Q: What does DFT (r2SCAN) give for a Ga_Zn center (6-fold site) in Cu₂ZnO₄ (R3m) (1 in 4)?
A: The lattice constant a is 5.861 Å, the unit-cell edge length c is 14.25 Å, the ⟨d⟩ from the doped site to its 6 NNs is 1.979 Å and the per-atom volume change ΔV/V0 is -0.298 %.

Task: estimate the DFT (r2SCAN) result for a Si_Al center (site 1 of 3) in InAl₃B₂P₆ (P3m1) (1 in 9).
Answer: lattice constant a 3.678 Å, unit-cell edge length c 18.53 Å, ⟨d⟩ from the doped site to its 4 NNs 2.247 Å and per-atom volume change ΔV/V0 -0.915 %